DFT results

Crystal; Space group; Theory; Rigidity modulus [GPa]; Tensile modulus [GPa]
monoclinic Ba2Mg2P2O11Se; P21/c; r2SCAN; 25; 63
monoclinic Ga3CuHf2; Cm; r2SCAN; 72; 184